We ran DD-RSH-CAM on Co in an interstitial position in GaAl<sub>3</sub>P<sub>4</sub> (space group P-43m, #215) (atomically ordered alloy) and found that its distance from the Co atom to its nearest neighbour, P (charge +2) is 2.40 Å and its distance from the Co atom to its nearest neighbour, Al (charge +1) is 2.49 Å.